Simulation summary

Ge on Al's site next to a vacancy of O in alpha-Al2O3 in R-3c (net spin 1 μB at charge 0 and 0 μB at charge -1) was studied in HSE06 (remark: such values missed their lab check), where its energy released on relaxing charge state 0 from the equilibrium geometry of charge state -1 to its own equals 1.26 eV, its Huang–Rhys S of the final charge state 0 after a vertical transition at the geometry of charge state -1 equals 21, its effective phonon energy at charge 0, 0/-1 configuration coordinate equals 51 meV, its energy released on relaxing charge state -1 from the equilibrium geometry of charge state 0 to its own equals 1.28 eV, its Huang–Rhys S of the final charge state -1 after a vertical transition at the geometry of charge state 0 equals 20 and its effective phonon energy at charge -1, 0/-1 configuration coordinate equals 53 meV.
A missing Si atom adjacent to H in an interstitial position in α-quartz SiO2 in P3221, No. 154 (spin state with total moment 1 μB for defect charge 0 and 0 μB for defect charge -1, metastable form of the defect at charge -1) was studied in HISS (remark: such values missed their lab check), where its energy released on relaxing charge state 0 from the equilibrium geometry of charge state -1 to its own equals 2.32 eV and its energy released on relaxing charge state -1 from the equilibrium geometry of charge state 0 to its own equals 2.36 eV.
Within HISS, substitutional Bi adjacent to substitutional C in diamond cubic Si in Fd-3m, No. 227 (total magnetic moment 1 μB for q = 0 and 0 μB for q = -1) (remark: such values missed their lab check) is found to have an energy released on relaxing charge state 0 from the equilibrium geometry of charge state -1 to its own of 0.17 eV, a Huang–Rhys S of the final charge state 0 after a vertical transition at the geometry of charge state -1 of 5.4, an effective phonon energy at charge 0, 0/-1 configuration coordinate of 31 meV, an energy released on relaxing charge state -1 from the equilibrium geometry of charge state 0 to its own of 0.14 eV, a Huang–Rhys S of the final charge state -1 after a vertical transition at the geometry of charge state 0 of 4.7 and an effective phonon energy at charge -1, 0/-1 configuration coordinate of 31 meV.
A N atom occupying an O lattice site adjacent to a N atom occupying an O lattice site in monoclinic HfO2 in P21/c, No. 14 (at O sites with 3 Hf neighbors (average 2.08 Å) and 3 Hf neighbors (average 2.08 Å), spin moment 1 μB in the +3 charge state and 2 μB in the +2 charge state, with the +3 charge state in a metastable structure) was studied in HSE06 (remark: it has rearranged away from the named sites; the spin is unsure; such values missed their lab check), where its energy released on relaxing charge state +3 from the equilibrium geometry of charge state +2 to its own equals 1.31 eV, its Huang–Rhys S of the final charge state +3 after a vertical transition at the geometry of charge state +2 equals 33, its effective phonon energy at charge +3, +3/+2 configuration coordinate equals 34 meV, its energy released on relaxing charge state +2 from the equilibrium geometry of charge state +3 to its own equals 1.37 eV, its Huang–Rhys S of the final charge state +2 after a vertical transition at the geometry of charge state +3 equals 35 and its effective phonon energy at charge +2, +3/+2 configuration coordinate equals 35 meV.
Within r²SCAN, a S atom occupying a N lattice site adjacent to a Sn atom occupying a Ga lattice site in hexagonal GaN (spin state with total moment 0 μB for defect charge +2 and 1 μB for defect charge +1, metastable form of the defect at charge +2) (remark: the pair isn't bound at some charges; from an extrapolated curve; such values missed their lab check) is found to have an energy released on relaxing charge state +1 from the equilibrium geometry of charge state +2 to its own of 0.68 eV and a Huang–Rhys S of the final charge state +1 after a vertical transition at the geometry of charge state +2 of 26.
Within HSE06, C on Si's site next to Mg on Si's site in 4H-SiC in P63mc (on the hexagonal site of Si and the quasi-cubic site of Si, net spin 2 μB at charge 0 and 1 μB at charge -1, in a metastable form at charge -1) (remark: the spin is unsure; such values missed their lab check) is found to have an energy released on relaxing charge state 0 from the equilibrium geometry of charge state -1 to its own of 0.31 eV, a Huang–Rhys S of the final charge state 0 after a vertical transition at the geometry of charge state -1 of 4.5, an effective phonon energy at charge 0, 0/-1 configuration coordinate of 59 meV, an energy released on relaxing charge state -1 from the equilibrium geometry of charge state 0 to its own of 0.39 eV, a Huang–Rhys S of the final charge state -1 after a vertical transition at the geometry of charge state 0 of 5.3 and an effective phonon energy at charge -1, 0/-1 configuration coordinate of 67 meV.
Within HSE06, a Mo atom occupying an Al lattice site in wurtzite AlN in P63mc, No. 186 (spin state with total moment 3 μB for defect charge 0 and 4 μB for defect charge -1, metastable form of the defect at charge 0) (remark: such values missed their lab check) is found to have an energy released on relaxing charge state 0 from the equilibrium geometry of charge state -1 to its own of 0.72 eV, a Huang–Rhys S of the final charge state 0 after a vertical transition at the geometry of charge state -1 of 13, an effective phonon energy at charge 0, 0/-1 configuration coordinate of 45 meV, an energy released on relaxing charge state -1 from the equilibrium geometry of charge state 0 to its own of 0.71 eV, a Huang–Rhys S of the final charge state -1 after a vertical transition at the geometry of charge state 0 of 13 and an effective phonon energy at charge -1, 0/-1 configuration coordinate of 44 meV.
Within DD-r²SCAN, a Bi atom occupying a Ga lattice site in zinc-blende GaAs (total magnetic moment 0 μB for q = +2 and 1 μB for q = +1) (remark: such values missed their lab check) is found to have an energy released on relaxing charge state +2 from the equilibrium geometry of charge state +1 to its own of 0.12 eV, a Huang–Rhys S of the final charge state +2 after a vertical transition at the geometry of charge state +1 of 5.8, an effective phonon energy at charge +2, +2/+1 configuration coordinate of 20 meV, an energy released on relaxing charge state +1 from the equilibrium geometry of charge state +2 to its own of 0.13 eV, a Huang–Rhys S of the final charge state +1 after a vertical transition at the geometry of charge state +2 of 6.0 and an effective phonon energy at charge +1, +2/+1 configuration coordinate of 21 meV.